{"formula": "MIM structure with a monoclinic HfO2(010) dielectric, TiN(001) electrodes and 7.5 × 10¹⁴ cm⁻² of excess O", "case": "Ti atom (bonded to 3 O at 1.92 to 2.19 Å and 3 N at 2.12 to 2.25 Å; bonded to the added O; 0.4 Å outside the electrode's outer plane) at O on N's site (0.3 Å into the electrode from the electrode's outer plane) in a stack", "xc": "DFT-r2SCAN", "remark": "one small model of the interface", "Bader charge of Ti (ground state) [e]": 2.13}
{"formula": "TiO2(101) (anatase, clean surface)", "case": "surface Ti atom (bonded to 5 O, and to N of the adsorbate; 0.6 Å below the adsorbate-free surface's top heavy atom; one of 3 alike) beside the adsorbed product of the step Ta(NMe2)5 → Ta(NMe2)4* + NMe2*, adsorbed at an areal density of 0.86/nm²", "xc": "r2SCAN on r2SCAN+rVV10 geometries", "remark": "the product may have lower forms; less sure, as electrons probably drifted into a level that the hole pulls down", "Bader charge of Ti (with the core hole, counting its charge) [e]": 2.04}